Simulation summary

cubic zirconium disulphide (ZrS2) [Fd-3m, cubic]
functional: vdW-DF2
volume per atom: 25.3 Å3/atom

Ti2WAl3 [P-3m1]
functional: LDA+SOC
DOS within ~0.2 eV of E_F: 0.378 states/eV per atom

orthorhombic VPd3Au2 intermetallic [Cmmm, orthorhombic], keeping the TiPd3Au2 lattice
functional: PBEsol
remark: without LO-TO splitting
highest phonon wavenumber at q = 0 (without LO–TO splitting): 213 cm-1

trigonal HfTi2GeC4 [P3m1, trigonal], keeping the HfTi2SiC4 lattice
functional: optB88-vdW
calculated bandgap: 0.75 eV